| Crystal | Case | Functional | Remark | Result |
|---|---|---|---|---|
| ZnSe (F-43m) with 6.25% of the Zn atoms replaced by In (1.4×10²¹ cm⁻³) | neutral dopants in a periodic supercell, undoped r2SCAN lattice parameters, without SOC | LAK on r²SCAN geometries | not checked against measurements; its carriers are neither clearly free nor bound | supercell magnetic moment per dopant atom 0.95 Bohr magnetons; In magnetic moment 0.26 Bohr magnetons; magnetic moment on the ligands of In 0.37 Bohr magnetons |
| Pb-doped InP (F-43m, 6.1×10²⁰ cm⁻³, 3.12% of In sites substituted) | periodically repeated neutral impurity, at the pure host's r2SCAN+rVV10 lattice constants, SOC not included | TASK on r²SCAN geometries | not checked against measurements | supercell magnetic moment per dopant atom 0.97 Bohr magnetons; Pb magnetic moment 0.16 Bohr magnetons; magnetic moment on the ligands of Pb 0.47 Bohr magnetons |
| Fd-3m Si_(1−x)Mg_x with x = 0.781% (3.9×10²⁰ substitutional Mg atoms per cm³) | neutral dopants in a periodic supercell, undoped r2SCAN lattice parameters, without SOC | LAK on r²SCAN geometries | not checked against measurements; its carriers are neither clearly free nor bound | supercell magnetic moment per dopant atom 2 Bohr magnetons; Mg magnetic moment 0.06 Bohr magnetons; magnetic moment on the ligands of Mg 0.42 Bohr magnetons |
| 2H-MoTe₂:As (P63/mmc, [As] = 2.6×10²⁰ cm⁻³, 1% of Te sites) | bulk, supercell model with neutral dopants, fixed undoped r2SCAN+rVV10 lattice, Wyckoff site symmetry 3m | r²SCAN+rVV10 | not checked against measurements; the moment in the relaxation may come from a coarse k-mesh | supercell magnetic moment per dopant atom 0.33 Bohr magnetons |